DFT results

MgNa2SnSSe3 in Cm
functional: DFT-PBEsol
remark: without LO-TO splitting
highest zone-center phonon frequency: 322 cm⁻¹

MgHgO2 in R-3m, -1.2% uniaxial strain along [0001]
functional: TASK
theoretical smallest direct gap: 3.443 eV

Fe6ZnGe in P4/mmm, +1.6% biaxial strain in the (001) plane, other dimensions held
functional: DFT (r2SCAN)
net magnetic moment: 1.87 μB per atom

Fr2BaCl4 in I4/mmm
functional: HISS
remark: doubtful
hole mass (harmonic mean over directions): 2.761 m_e

Y2Lu2O in P4/mmm
functional: AM05
density of states within about 0.2 eV of the Fermi level: 1.078 states/eV per atom

LiSrP in P-6m2, -1.2% biaxial strain in the (11-20) plane
functional: DFT (LDA)
theoretical smallest direct gap: 0.946 eV

ScIn2AlN4 in P2/m
functional: MACE-MPA-0 (machine-learned potential)
formation energy: -0.57 eV per atom

CdHfN2 in I-42d
functional: LAK
theoretical band gap: 2.07 eV